DFT results

r²SCAN run on Hf6RuSb2 (hafnium ruthenium antimonide) in P-62m, hexagonal finished: calculated energy gap = 0.0 eV
r²SCAN run on BaBS3 in P21/c, monoclinic finished: B0 = 23 GPa